DFT results

Compound, Functional, Result
O2 with 1/4 ML coadsorbed O on a single-layer Ru film on Re(0001), BEEF-vdW (VASP), barrier to O2 dissociation 0.00 eV; adsorption energy of dissociatively adsorbed O2 -3.82 eV; work function before O2 adsorption 5.33 eV
O2/Os(0001) system without coadsorbates, the mean of r2SCAN and BEEF-vdW, barrier to O2 dissociation 0.00 eV; adsorption energy of dissociatively adsorbed O2 -4.89 eV; work function before O2 adsorption 5.47 eV
"O2 on Ti(0001), bare", "BEEF-vdW (VASP, free layers: 2, k points: 12, layers: 4)", barrier to O2 dissociation 0.00 eV; adsorption energy of dissociatively adsorbed O2 -11.51 eV; work function before O2 adsorption 4.53 eV
O2 on Ir(111) in the presence of 1/4 ML of O adatoms, the mean of r2SCAN and BEEF-vdW, barrier to O2 dissociation 0.00 eV; adsorption energy of dissociatively adsorbed O2 -2.33 eV; work function before O2 adsorption 5.84 eV
O2 on the molybdenum (110) surface at an oxygen coverage of 3/8 monolayer (oxygen placed next to the pair), the mean of r2SCAN and BEEF-vdW, barrier to O2 dissociation 0.00 eV; adsorption energy of dissociatively adsorbed O2 -7.21 eV; work function before O2 adsorption 5.01 eV
"O2 on a monolayer of Pd on Pt(111), with oxygen at 1/2 ML", "r2SCAN (our DFT code, free layers: 2, k points: 12, layers: 4)", barrier to O2 dissociation 1.47 eV; adsorption energy of dissociatively adsorbed O2 0.29 eV; work function before O2 adsorption 6.26 eV
"O2 on Rh(111), with oxygen at 3/4 ML", the mean of r2SCAN and BEEF-vdW, barrier to O2 dissociation 1.37 eV; adsorption energy of dissociatively adsorbed O2 -1.12 eV; work function before O2 adsorption 6.73 eV
"O2 on Ta(110), with oxygen at 3/8 ML, beside the pair", the mean of r2SCAN and BEEF-vdW, barrier to O2 dissociation 0.00 eV; adsorption energy of dissociatively adsorbed O2 -9.30 eV; work function before O2 adsorption 4.73 eV
"O2 on Pd(111), bare", the mean of r2SCAN and BEEF-vdW, barrier to O2 dissociation 0.00 eV; adsorption energy of dissociatively adsorbed O2 -2.33 eV; work function before O2 adsorption 5.37 eV
O2 on the (110) face of niobium with 3/8 of a monolayer of O adatoms at sites away from the pair, r2SCAN (VASP), barrier to O2 dissociation 0.00 eV; adsorption energy of dissociatively adsorbed O2 -9.85 eV; work function before O2 adsorption 4.48 eV
"O2 on Re(0001), with oxygen at 1/4 ML", "BEEF-vdW (Quantum ESPRESSO, free layers: 2, k points: 12, layers: 4)", barrier to O2 dissociation 0.00 eV; adsorption energy of dissociatively adsorbed O2 -6.49 eV
"O2 on V(110), bare", BEEF-vdW (Quantum ESPRESSO), barrier to O2 dissociation 0.00 eV; adsorption energy of dissociatively adsorbed O2 -10.11 eV; work function before O2 adsorption 4.91 eV
O2 on the aluminum (111) surface at an oxygen coverage of 3/8 monolayer (oxygen placed next to the pair), the mean of r2SCAN and BEEF-vdW, barrier to O2 dissociation 0.00 eV; adsorption energy of dissociatively adsorbed O2 -10.13 eV; work function before O2 adsorption 4.12 eV
O2 on Ru(0001) in the presence of 1/4 ML of O adatoms, the mean of r2SCAN and BEEF-vdW, barrier to O2 dissociation 0.00 eV; adsorption energy of dissociatively adsorbed O2 -4.30 eV; work function before O2 adsorption 5.36 eV
"O2 on a monolayer of Rh on Ir(111), bare", r2SCAN (VASP), barrier to O2 dissociation 0.00 eV; adsorption energy of dissociatively adsorbed O2 -4.08 eV; work function before O2 adsorption 4.99 eV
O2 on a clean Mo monolayer on W(110), "r2SCAN (VASP, free layers: 2, k points: 12, layers: 4)", barrier to O2 dissociation 0.00 eV; adsorption energy of dissociatively adsorbed O2 -8.55 eV; work function before O2 adsorption 4.60 eV